Simulation summary

DFT-PBEsol predicts that SrAl2P2 (R-3m, no. 166) (remark: without LO-TO splitting) has a highest Γ-point phonon frequency of 428 cm⁻¹.
DFT-PBEsol predicts that BeZn2STe2 (P63mc) (+3% biaxial strain in the (11-20) plane, other dimensions held) (remark: without LO-TO splitting) has a highest Γ-point phonon frequency of 541 cm⁻¹.
DFT-HSE06 gives Ga5N2As3 (I-4m2) a volume of 17.5 Å³/atom.
DFT-r2SCAN gives GaAl2N3 (P4/nmm, no. 129) (-1.2% biaxial strain in the (110) plane) (remark: without LO-TO splitting) a highest Γ-point phonon frequency of 854 cm⁻¹.
DFT-HSE06 predicts that BaCu2Si2N (I4/mmm, no. 139) has an electronic DOS in a window of about ±0.2 eV centered on the Fermi energy of 0.239 states/eV per atom, a Voigt–Reuss–Hill shear modulus of 51.39 GPa, a Hill Young's modulus EH of 130.0 GPa, a stiffness matrix element C11 of 145.2 GPa, a stiffness matrix element C12 of 46.71 GPa and a stiffness matrix element C13 of 60.31 GPa.
DFT-PBEsol predicts that Be2Hg4Se5Te (P3m1) has a wavenumber of the lowest-lying optical phonon at the Brillouin zone centre (negative if imaginary) of 15.28 cm⁻¹.
DFT-PBEsol predicts that Al2PSb (P3m1) (-1.5% uniaxial strain along [11-20]) has a wavenumber of the lowest-lying optical phonon at the Brillouin zone centre (negative if imaginary) of 60.05 cm⁻¹, an average lattice thermal conductivity at 300 K of 25.73 W/(m·K), a κL perpendicular to c at 300 K of 29.20 W/(m·K), a c-axis component of the lattice thermal conductivity tensor at 300 K of 18.78 W/(m·K) and an isotropic average of the lattice thermal conductivity tensor at 300 K in the absence of isotopic disorder of 26.11 W/(m·K).
rSCAN gives Sc2SbTe (P4/mmm, no. 123) an electronic DOS in a window of about ±0.2 eV centered on the Fermi energy of 0.494 states/eV per atom and an average electron speed at the Fermi level of 5.388 10⁵ m/s.
DFT-PBEsol gives LiSrCuCl6 (P312, no. 149) (remark: doubtful: the gap is so narrow that the bands may be inverted) a reciprocal of the direction-averaged inverse hole effective mass of 2.628 m_0.
DFT-r2SCAN predicts that CoSi2Al6 (P-62m, no. 189) has a basal-plane ρe-ph at 300 K of 19.00 μΩ-cm, a phonon-limited electrical resistivity ρc at 300 K of 7.021 μΩ-cm, an electron-phonon interaction constant lambda of 0.297 and an average distance an electron travels between collisions at 300 K of 15.92 nm.
DFT-HSE06 predicts that Li2SrTiO4 (I-42m, no. 121) (on the lattice of Li2BaTiO4) has a calculated electronic band gap of 6.21 eV.
DFT-PBEsol predicts that MgIn2Se4 (I-42m) (remark: without LO-TO splitting) has a highest Γ-point phonon frequency of 283 cm⁻¹.
DFT-r2SCAN gives Ca2InNi2 (Immm, no. 71) a calculated electronic band gap of 0.00 eV.
PET-OMat-S (machine-learned potential) predicts that Au3Sn6BiSb2 (C2/m, no. 12) (-1.5% uniaxial strain along [001]) has a wavenumber of the lowest-lying optical phonon at the Brillouin zone centre (negative if imaginary) of 40.40 cm⁻¹.
DFT-PBEsol predicts that ZnInGaS4 (I-4, no. 82) has an E_f of -0.71 eV atom⁻¹.
DFT-PBEsol predicts that Zn3Ga (I4/mmm, no. 139) has an electronic DOS in a window of about ±0.2 eV centered on the Fermi energy of 0.299 states/eV per atom, an average electron speed at the Fermi level of 13.97 10⁵ m/s, an intraband plasma frequency ωp (isotropic average) of 11.56 eV, a basal-plane Drude plasma energy ħω_p of 11.65 eV, a Drude plasma frequency for light polarized along c of 11.36 eV and a directionally averaged resistivity–mean free path product of 5.961 10⁻¹⁶ Ω m².